crystal & space group & theory & mean density of states in a window of roughly ±0.4 eV centred on E$_F$ [states/eV per atom] \\
\hline
MoWSnSeS$_5$ & Cm & SOGGA & 0.224 \\